Mg$_3$In (space group #194) was studied in r²SCAN+SOC, where its mean atomic volume equals 22.2 Å^3/atom.